Computed values

amorphous Si3N4 with 4.3 F and 4.3 NH per nm², N atom (bonded to 2 C and Hf, and to Si of the surface) of intact adsorbed Hf(NMe2)4, coverage 0.86 per nm²; PBEsol ΔSCF on r²SCAN+rVV10 geometries (remark: its lab check passed, but had no case like this; one small patch, and a learned potential made the glass; the surface is metastable, as it has a lower form); N 1s binding energy (referenced to the vacuum level of the adsorbate-free surface, calibrated to one measured line): 403.93 eV; N 1s relative binding energy (substrate line set to zero): 1.00 eV
amorphous HfO2 with 6.7 OH per nm², N atom (in C12H33HfN4; bonded to H, 2 C and Hf) of reacted Hf(NEtMe)4 (turned into C12H33HfN4 (with H from the slab, on O)), coverage 0.42 per nm²; HSE06 ΔSCF on r²SCAN+rVV10 geometries (remark: its lab check passed, but had no case like this; one small patch, and a learned potential made the glass; other products may be lower); N 1s binding energy (referenced to the vacuum level of the adsorbate-free surface, calibrated to one measured line): 404.07 eV